DFT results

crystal & space group & case & functional & remark & result \\
\hline
ZnO (P63mc) at a doping level of 2.6×10²¹ cm⁻³ (6.25% substitution of Zn by Cd) & - & periodically repeated neutral dopants, lattice constants fixed at the undoped r2SCAN values, no SOC & TASK on r²SCAN geometries & not checked against measurements & shift of the valence band maximum on doping, referenced to the host atomic cores 0.057 eV; remaining spectral weight at the top of the valence band 94 %; VBM weight on Cd 2.2 %; ΔE$_C$ on doping (host-core aligned) -0.086 eV; band-unfolding weight of the CBM state 99 %; Cd character at the bottom of the conduction band 7.5 % \\
individual Pt atom on a free-standing 1H-MoS$_2$ membrane with a defect cut from its upper face by removing one Mo and three S atoms bonded to it & - & - & r²SCAN+rVV10 & not checked against measurements; a trap on the path costs more to leave; from below, a trap on the path costs more to leave; leaving the opening costs more & permeation barrier through the sheet from the upper side, relative to the adsorption site where the atom lands 0.05 eV; activation energy for passing through the sheet from below, starting from the landing site 0.68 eV \\
amorphous Ta2O5 & - & reaction Ta-O + NH3 → Ta-NH2 + H-O of one molecule with one Ta-O bond, at one 2.07 Å bond picked as typical, with the attacked Ta bonded to 6 O, and the leaving O to 3 Ta at angles of 106° and 106° to the bond & PBE0-D3(BJ) on r²SCAN+rVV10 geometries & barely checked against measurements; a learned potential made the glass; other bonds change too; probably about 0.2 eV too low, to judge by coupled cluster on molecules; the search is unsure in glasses with a metal; includes the molecule's move from another atom, where it may react more easily; the attacked bond doesn't fully break; a higher saddle may lie on the way & E$_{act}$ with respect to the molecule's most favorable state next to the bond 1.22 eV \\
clean α-Al$_2$O$_3$(0001) surface & - & ordered monolayer of the thiol C11H25NS (R-SH → RS* + H*, R = 11-aminoundecyl, H* on a surface anion) & rev-vdW-DF2 & this kind of calculation missed its lab check & packing density with the lowest energy per molecule among 2.56, 3.41 and 5.11 3.41 molecules/nm² \\
β-Ga2O3 & C2/m & Ti on Ga's site, octahedral Ga site, charge +1, no free-carrier scattering, 1e20 defects/cm³, averaged over directions & r²SCAN + T-matrix and Boltzmann transport & this method missed its lab check on dopants that give free carriers; the defect's scattering is probably a little low; the change in the bonds probably reaches beyond the atoms calculated; probably a little high, from the phonon mesh & suppression of the phonon thermal conductivity at 300 K 4.3 %; 300 K thermal resistivity rise due to defects 2.4 m K/kW \\
cubic Rh & Fm-3m & unsupported 1.76-nm-thick nanosheet with (111) faces, made, 8 atomic layers thick, top surface covered by an ordered nitrogen overlayer at 8 atoms nm⁻² & PBEsol on rescaled r²SCAN geometries & functionals differ widely on its moments & density of states at the Fermi energy per conductor atom 1.41 states/(eV atom) \\
monoclinic Pt$_2$SrAs$_2$ & P2$_1$/c & crystal structure from r²SCAN, cell edges b, c, a in order of increasing length & HSE06 hybrid DFT & - & average carrier speed at the Fermi level 4.62 ×10⁵ m/s \\
amorphous indium zinc oxide with an atomic In:Zn ratio of 1:1 & - & O atom (bonded to 3 In and 1 Zn; 3.02 Å from the defect) at interstitial H (charge -1; as H on metal; nearest metals Zn at 1.6 Å, In at 2.1 Å, In at 2.3 Å, Zn at 2.6 Å and Zn at 3.1 Å) & r2SCAN meta-GGA & such values missed their lab check; a learned potential made the glass; usually not the lowest form at this charge; includes a lasting rearrangement of the glass & oxygen-17 quadrupolar coupling C_Q 1.94 MHz; asymmetry parameter η of the electric field gradient tensor 0.79 \\
amorphous InGaZnO$_4$ (a-InGaZnO$_4$) & - & metal with a share of the trapped electrons at an O vacancy (charge 0) & LAK on r²SCAN geometries & such values missed their lab check; a learned potential made the glass; some sites may ionize in a larger cell; some sites include a lasting rearrangement of the glass & size of the quadrupole coupling C_Q of ⁶⁷Zn (mean over the 3 sites where it's bonded to 4 O) 12.5 MHz; arithmetic mean of the unsigned ⁷¹Ga quadrupole couplings C_Q (eQV_zz/h) at 38 such gallium sites 19.4 MHz; minimum magnitude of C_Q(⁷¹Ga) over 38 such Ga sites 7.6 MHz; maximum absolute ⁷¹Ga quadrupolar coupling constant C_Q among 38 sites where that atom is Ga 32.5 MHz; standard deviation (1σ) of the magnitude of the ⁷¹Ga quadrupolar coupling constant C_Q over 38 sites where that atom is Ga 6.6 MHz; size of the quadrupole coupling C_Q of ⁷¹Ga (mean over the 30 sites where it's bonded to 3 O) 19.1 MHz \\
aqueous equilibrium [HfCl2(H2O)5]²⁺ + Cl⁻ ⇌ [HfCl3(H2O)5]⁺ & - & - & PBE0-D3(BJ)/SMD//B3LYP-D4 with 12 explicit outer waters & the same calculation in ωB97M-V/SMD missed its lab check; the method's mean absolute error on like measurements is 2.2 log units & log10 of the stability constant at 25 °C -7.9 \\
Ir(111)-(2×2) with 0.25 ML of O in fcc sites & - & surface Ir atom (bonded to 9 Ir, and to S of the adsorbate; 1.2 Å below the adsorbate-free surface's top heavy atom) beside adsorbed atomic S, 0.98 nm⁻² coverage & PBEsol ΔSCF on r²SCAN+rVV10 geometries & - & Ir 4f7/2 BE (vs. E$_F$, one-point calibration to experiment) 60.45 eV; Ir 4f7/2 CLS relative to the substrate component -0.35 eV \\
beta-PdCl$_2$ & - & - & rev-vdW-DF2 & has imaginary modes & maximum phonon frequency without non-analytical term correction (NAC) 321 cm⁻¹; zero-point vibrational energy (ZPVE) 0.035 eV/atom; lattice vibrational entropy at T = 298 K per mol of formula units 96.7 J/(mol K) \\
sinoite (Si$_2$ON$_2$) & - & Zn on the Si site (Zn$_\text{Si}$) & HSE06 hybrid DFT & the host's gap may be too narrow & E(0/−1) - E$_{VBM}$ 1.27 eV; E$_{CBM}$ - E(0/−1) 5.33 eV; E(−1/−2) - E$_{VBM}$ 1.89 eV; E$_{CBM}$ - E(−1/−2) 4.70 eV \\
a-SiO$_2$ with an OH site density of 4.1 sites/nm² & - & reaction O-H* + Hf(MeCp)2Me(OMe) → O-Hf(MeCp)2(OMe)* + CH4 (Hf(MeCp)2Me(OMe) = methoxo(methyl)bis(methylcyclopentadienyl)hafnium) at a full inhibitor layer of bis(dimethylamino)dimethylsilane (bound by SiMe2(NMe2)2 + H* → SiC4H12N* + C2H7N; 2.1 per nm²), 1.45 nm² surface unit cell, gas-phase pressure of 10 Pa & transition-state theory on rev-vdW-DF2//r²SCAN+rVV10 & not checked against measurements; one patch of a glass that a learned potential made; the slab has a lower form; with estimated vibrations & Arrhenius activation energy at 250 °C, relative to the adsorbed state 1.49 eV; log10 k$_{fwd}$ (k$_{fwd}$ in s⁻¹, adsorbed reactant) at 250 °C -1.6; base-10 logarithm of the reverse rate coefficient in s⁻¹ at 250 °C 8.7; log10 γ (γ = reaction probability per collision) at 250 °C -13.0 \\
tetragonal Cu$_2$YGe$_2$ & I4/mmm & r2SCAN-relaxed structure & PBEsol + Boltzmann transport with a constant relaxation time & the same calculation in r2SCAN missed its lab check on Hall coefficients for a constant mean free path & normal Hall coefficient at 295 K (low field along a, negative for n-type conduction) 1.61 ×10⁻¹⁰ m³/C; initial slope dρ_H/dB of the ordinary Hall resistivity at 295 K for B ∥ c (negative if electron-like) 0.577 ×10⁻¹⁰ m³/C; ordinary R$_H$ at 295 K (low-field limit, directional average, negative if electron-like) 1.26 ×10⁻¹⁰ m³/C \\
the gas-phase reaction MgCl(OEt) → MgCl + OEt & - & - & PBE0-D3(BJ) & - & Mg-L bond length in the reactant (L = leaving ligand, bound through O) 1.751 Å; total Wiberg-Mayer bond order to the leaving ligand 0.31; relaxed stretching force constant of the bond being broken 367 N/m; Q$_{Bader}$(L), L = leaving ligand, reactant geometry -0.88 e; D$_e$ (frozen fragment geometries) 379 kJ mol⁻¹ \\